DFT results

Crystal & Space group & Case & Theory & Remark & Result \\
\hline
LuGaC & P21/m & - & SG4 & - & electronic density of states near the Fermi level (within about 0.4 eV) 0.130 states/eV per atom \\
tetragonal UPS & P4/nmm & neutral S-site vacancy, 24-atom supercell & PBEsol & - & electronic density of states near the Fermi level (within about 0.4 eV) 1.711 states/eV per atom; spin polarisation of the electronic states near the Fermi level 58.22 %; total spin moment m$_s$ of the cell 16.55 μB; max. atomic spin moment m$_s$ 1.781 μB \\
tetragonal HfZrAuAg & P4mm & - & r²SCAN+SOC & - & electronic density of states near the Fermi level (within about 0.4 eV) 0.497 states/eV per atom \\
Ti4SnTe8 & F-43m & - & PBEsol & - & electronic density of states near the Fermi level (within about 0.4 eV) 0.646 states/eV per atom; spin polarisation of the electronic states near the Fermi level 24.52 %; G$_H$ 25.56 GPa; Young's modulus E in the Hill approximation 64.92 GPa; elastic stiffness coefficient c$_{11}$ 74.51 GPa; elastic stiffness coefficient c$_{12}$ 33.38 GPa \\
Hf2CuGa & Fm-3m & Co substituting for Cu, 25% Co & r²SCAN-L & doubtful: the cells may differ in a second way, such as a distortion that only some of them made, so their differences needn't come from the stated change & electronic density of states near the Fermi level (within about 0.4 eV) 0.620 states/eV per atom \\
cubic MnNi$_3$Se$_4$ & P$\bar{4}$3m & S dopant on a Se site, 1/16 substitution & optB86b-vdW & doubtful: the average over energy may be far from the value at the Fermi level itself, and can even change the other way & electronic density of states near the Fermi level (within about 0.4 eV) 0.647 states/eV per atom \\
orthorhombic ordered Ta$_{0.0625}$Nb$_{0.9375}$ & Cmmm & neutral Nb-site vacancy (site 5 of 7), 32-atom supercell & vdW-DF3-opt2 & - & electronic density of states near the Fermi level (within about 0.4 eV) 1.403 states/eV per atom \\
monoclinic Ca$_6$Zn$_5$Ga & C2/m & - & PBEsol & - & electronic density of states near the Fermi level (within about 0.4 eV) 0.604 states/eV per atom \\
hexagonal Ta$_2$Nb$_3$VN$_6$ & P$\bar{6}$m2 & - & MVS & - & electronic density of states near the Fermi level (within about 0.4 eV) 0.231 states/eV per atom \\
monoclinic In$_6$P$_2$As$_3$Sb & P2/m & - & LDA & - & electronic density of states near the Fermi level (within about 0.4 eV) 0.475 states/eV per atom \\
Ti5Pt & Cmmm & - & MS-B86bl & - & electronic density of states near the Fermi level (within about 0.4 eV) 1.270 states/eV per atom \\
rhombohedral Al$_4$Ti$_3$C$_6$ & R$\bar{3}$m & - & HSE06 & - & electronic density of states near the Fermi level (within about 0.4 eV) 0.117 states/eV per atom \\
Mg3Zr2Ga3 & Pmmm & Cd substituting for Mg (site 1 of 3), 1 in 12 & HSE12 & - & electronic density of states near the Fermi level (within about 0.4 eV) 0.263 states/eV per atom \\
TaNbMo4P6 & P-6m2 & neutral Mo vacancy (site 1 of 2), 48-atom cell & HSE06 & - & electronic density of states near the Fermi level (within about 0.4 eV) 0.321 states/eV per atom \\
rhombohedral ZrNb$_2$N$_3$ & R32 & neutral Zr on the Nb site (site 2 of 2), 48-atom supercell & r2SCAN & - & electronic density of states near the Fermi level (within about 0.4 eV) 0.329 states/eV per atom \\
orthorhombic Ca$_2$Au$_4$Ga$_3$Sn & C222 & - & HSE12 & - & electronic density of states near the Fermi level (within about 0.4 eV) 0.308 states/eV per atom \\
CsCl-type VRu & - & Bi dopant on a Ru site, 1/16 substitution & r2SCAN & - & electronic density of states near the Fermi level (within about 0.4 eV) 1.417 states/eV per atom \\
hexagonal ordered TaW$_{0.5}$Mo$_{0.5}$Se$_4$ & P$\bar{6}$m2 & neutral Mo on the Se site (site 2 of 4), 36-atom supercell & rVV10 & - & electronic density of states near the Fermi level (within about 0.4 eV) 0.482 states/eV per atom \\
monoclinic Hf$_7$TaC$_6$N$_2$ & Cm & neutral Hf-site vacancy (site 1 of 7), 48-atom supercell & PBEsol & - & electronic density of states near the Fermi level (within about 0.4 eV) 0.194 states/eV per atom \\
Ta3Cr8Ga & P3m1 & neutral Cr vacancy (site 2 of 4), 36-atom cell & PBEsol & - & electronic density of states near the Fermi level (within about 0.4 eV) 0.910 states/eV per atom \\
tetragonal TaMo$_7$ & P4/mmm & neutral C interstitial, 32-atom supercell & r2SCAN & - & electronic density of states near the Fermi level (within about 0.4 eV) 0.549 states/eV per atom \\
tetragonal YZn$_2$Al$_2$ & I4/mmm & - & r²SCAN+SOC & - & electronic density of states near the Fermi level (within about 0.4 eV) 0.261 states/eV per atom \\
hexagonal Hf$_3$Ir$_2$Au$_3$ & P$\bar{6}$2m & - & vdW-DF2 & doubtful & electronic density of states near the Fermi level (within about 0.4 eV) 0.510 states/eV per atom \\
trigonal WTiSiC$_3$ & P3m1 & N dopant on a C site (next to 1 Ti and 3 W), 1/12 substitution & optB86b-vdW & - & electronic density of states near the Fermi level (within about 0.4 eV) 0.336 states/eV per atom \\